Simulation summary

Crystal, System, Functional, Remark, Result
porous low-k organosilicate glass (SiCOH) with two methyl groups per three Si atoms (simulated as Si27C18O45H54), "one He atom, bottleneck geometry for a single cell: centre to nearest atom of the empty glass 3.19 Å, shortest guest–glass separation He···H 3.22 Å", transition-state theory on r2SCAN+rVV10, "not checked against measurements; the glass is a bond-switching model; may be far too high, as there is hardly a barrier; uncertain by an order of magnitude or more; a real film may be far more permeable", log10 of that cell's dilute-gas permeability in mol/(m s Pa) at 25 °C -11.9; log10 of that cell's dilute-gas permeability in mol/(m s Pa) at 200 °C -11.8; log10 of that cell's dilute-gas permeability in mol/(m s Pa) at 400 °C -11.8
low-density amorphous SiO2, one triplet O2 molecule, transition-state theory on rev-vdW-DF2 on r2SCAN+rVV10 geometries, "not checked against measurements; the glass is a bond-switching model; the search can miss sites where the gas takes an electron or reacts; uncertain by an order of magnitude or more; a real film may be far more permeable; in some cells the top is approximate, as no saddle converged, or what the saddle joins is unconfirmed", "lg P at 25 °C (permeability P in mol/(m·s·Pa), dilute permeant, median over 5 cells) -11.2; lg P at 200 °C (permeability P in mol/(m·s·Pa), dilute permeant, median over 5 cells) -11.8; lg P at 400 °C (permeability P in mol/(m·s·Pa), dilute permeant, median over 5 cells) -12.0; lg P at 900 °C (permeability P in mol/(m·s·Pa), dilute permeant, median over 5 cells) -12.2"